[LAK ΔSCF on r²SCAN geometries] low-density a-InGaZnO₄ model with ρ = 5.24 g·cm⁻³, In atom (with a share of the trapped electrons; neighbours O at 2.07, 2.22 and 2.26 Å; nearest metal In at 2.81 Å; 4.02 Å from the defect) at an O vacancy holding one H (charge -1; as H on metal; the missing O was bonded to 2 Ga and 1 Zn; nearest metals Ga at 1.8 Å, Zn at 2.0 Å, Ga at 2.8 Å, Zn at 3.1 Å and Zn at 3.6 Å) (remark: not checked against measurements; a learned potential made the glass; it may ionize in a larger cell; metals trap two of the electrons, and in HSE06 such forms are almost never as stable as charge +1; without the cell's charged background, about 0.2 eV higher per unit of positive charge): ΔBE(In 3d) relative to the In mean in the defect-free film = -0.54 eV
[r²SCAN+rVV10] α-cristobalite SiO₂(101) with single silanols (one OH per surface Si) at 4.9 per nm², reaction O-Sn(NMe2)3* + O3 → O-Sn(NMe2)2(NMeCH2-OOOH)* (oxidant's insertion; following O-H* + Sn(NMe2)4 → O-Sn(NMe2)3* + HNMe2; the grafted Sn is bonded to one O of the surface), 1.63 nm² cell (remark: not checked against measurements; an electron probably moves on adsorption; the surface has already gained unpaired spins): energy of adsorption before reaction, with negative values for bound states = -1.39 eV